At the PBE0@PBE level, a sheet of Hf3S4Se2 (C2/m) (1 layer) shows an ionization potential of 6.7 eV. According to rev-vdW-DF2, a sheet of Mn2PAsS6 (Cm) (1 layer) (remark: doubtful) has an ionization potential of 5.1 eV. According to optB88-vdW, a free-standing 2D crystal of monoclinic In3Se2S (Cm) (number of layers: 2) has an ionization potential of 6.0 eV. According to PBE+D3(BJ), a (100)-oriented monoclinic GeSiN2O surface (P21) (thickness t = 9.6 Å) has an ionization potential of 6.7 eV. At the HSE06@PBE level, a free-standing 2D crystal of monoclinic BiSbSeTe2 (C2/m) (number of layers: 2) shows an ionization potential of 5.0 eV. At the HSE06@PBE level, a (11-20)-oriented trigonal Cd2SSe surface (P3m1) (thickness t = 6.3 Å) shows an ionization potential of 6.5 eV. At the LDA level, a (111)-oriented vacancy-ordered double perovskite K2PtBr6 surface (thickness t = 18.3 Å) shows an ionization potential of 6.4 eV. At the r²SCAN level, a (11-20)-oriented α-NaAlO2 surface (thickness t = 4.3 Å) shows an ionization potential of 4.9 eV. At the GGA-PBE level, a (100)-oriented tetragonal YZnAsO surface (P4/nmm) (thickness t = 5.9 Å) shows an ionization potential of 3.5 eV. At the LDA level, the (010) surface of AlB3N2P2 (Cm) (7.6 Å film) shows an ionization potential of 5.1 eV. At the HSE06@PBE level, a free-standing 2D crystal of GeSSe (remark: doubtful) shows an ionization potential of 6.1 eV. According to r²SCAN, a (111)-oriented vacancy-ordered double perovskite Cs2TeI6 surface (thickness t = 20.1 Å) has an ionization potential of 5.9 eV. According to GGA-PBEsol, a (010)-oriented monoclinic HfZrO4 surface (Pc) (thickness t = 5.0 Å) has an ionization potential of 7.2 eV. At the LDA level, a free-standing 2D crystal of monoclinic Ge4SSeTe2 (P21/m) (1-layer-thick film) shows an ionization potential of 4.7 eV. At the r²SCAN level, a free-standing 2D crystal of monoclinic WMoTe4 (Cm) (1-layer-thick film) shows an ionization potential of 4.9 eV. At the GGA-PBEsol level, the (11-20) surface of AgInTe2 (R-3m) (4.2 Å film) shows an ionization potential of 5.4 eV.